[r2SCAN meta-GGA] Cs9(CN)2Cl7 (space group P31m): V/N = 32.9 A^3/atom